FeZr6Se2 (No. 58) was studied in r2SCAN meta-GGA, where its mean Bader charge (Zr) equals 0.84 e, its mean Bader charge (Fe) equals -1.99 e and its mean Bader charge (Se) equals -1.53 e.

V2GdLaO8 (No. 119) was studied in r2SCAN meta-GGA, where its mean Bader charge (La) equals 2.25 e, its mean Bader charge (Gd) equals 2.27 e, its mean Bader charge (V) equals 2.26 e and its mean Bader charge (O) equals -1.13 e.

InMg14Sc (No. 123) was studied in r2SCAN meta-GGA, where its mean Bader charge (In) equals -2.16 e.

Al3WSc2 (No. 194) was studied in r2SCAN meta-GGA, where its mean Bader charge (Sc) equals 1.49 e, its mean Bader charge (W) equals -3.79 e and its mean Bader charge (Al) equals 0.27 e.

Within r²SCAN+rVV10, Bi3Te2Se2 (C2/m) is found to have a mean Bader charge (Bi) of 0.86 e, a mean Bader charge (Te) of -0.59 e and a mean Bader charge (Se) of -0.69 e.

InScTe3 (No. 36) was studied in r²SCAN+rVV10, where its mean Bader charge (Sc) equals 1.71 e, its mean Bader charge (In) equals 0.80 e and its mean Bader charge (Te) equals -0.83 e.

AlGaPt (No. 216) was studied in r2SCAN meta-GGA, where its mean Bader charge (Pt) equals -2.58 e, its mean Bader charge (Ga) equals 0.58 e and its mean Bader charge (Al) equals 2.00 e.

Within r²SCAN+rVV10, UIBr6 (No. 12) is found to have a mean Bader charge (U) of 2.25 e, a mean Bader charge (I) of 0.26 e and a mean Bader charge (Br) of -0.42 e.